{"compound": "Zn₂SSe", "space_group": "P3m1", "system": "-4.5% isotropic strain within the (0001) plane", "method": "DFT (PBE)", "calculated band gap [eV]": 1.35}